{"compound": "a free-standing (111) film of 5 cation layers cut from polar orthorhombic (Pca21) HfO2", "system": "polar axis c, with 4 × (O added as a peroxide) on each face per 45 Å² cell", "method": "r²SCAN+rVV10", "remark": "not checked against measurements; the relaxation didn't fully converge; without spin, though a triplet is lower in r2SCAN+rVV10", "relaxation of the metal-layer spacing d_1,2 compared with the bulk crystal (first layer on the positive side of the polarization) [%]": 1.6, "relaxation of the metal-layer spacing d_2,3 compared with the bulk crystal (first layer on the positive side of the polarization) [%]": -0.4, "relaxation of the metal-layer spacing d_3,4 compared with the bulk crystal (first layer on the positive side of the polarization) [%]": -0.2, "relaxation of the metal-layer spacing d_4,5 compared with the bulk crystal (first layer on the positive side of the polarization) [%]": 8.8}
{"compound": "substrate-free SnO₂ film (tetragonal rutile, P42/mnm) with (100) orientation and 6 layers of cations", "system": "2×1 cell, with 1 × (O added as a peroxide) on each face per 30 Å² cell", "method": "r²SCAN+rVV10", "remark": "not checked against measurements", "deviation of the cation interplanar spacing d_1,2 from its bulk value (planes indexed from the surface, averaged over the two film surfaces) [%]": 0.9, "deviation of the cation interplanar spacing d_2,3 from its bulk value (planes indexed from the surface, averaged over the two film surfaces) [%]": 0.1, "deviation of the cation interplanar spacing d_3,4 from its bulk value (planes indexed from the surface, averaged over the two film surfaces) [%]": 0.1}
{"compound": "T-phase (P42/nmc) Hf₀.₅Zr₀.₅O₂ (001) film with 8 layers of metal ions and vacuum on both sides", "system": "indexed on a 3.6 × 3.6 × 5.2 Å cell, Hf and Zr in alternate planes, with 2 H2O taken up on each face per 26 Å² cell", "method": "r²SCAN+rVV10", "remark": "not checked against measurements; it may have no barrier to the lower form; sensitive to the arrangement of H; only metastable", "Δd_1,2/d_bulk (cation layers counted from the higher-vacuum-level face) [%]": -1.4, "Δd_2,3/d_bulk (cation layers counted from the higher-vacuum-level face) [%]": -1.4, "Δd_3,4/d_bulk (cation layers counted from the higher-vacuum-level face) [%]": -0.7, "Δd_4,5/d_bulk (cation layers counted from the higher-vacuum-level face) [%]": -0.4, "Δd_5,6/d_bulk (cation layers counted from the higher-vacuum-level face) [%]": -0.2, "Δd_6,7/d_bulk (cation layers counted from the higher-vacuum-level face) [%]": 0.0}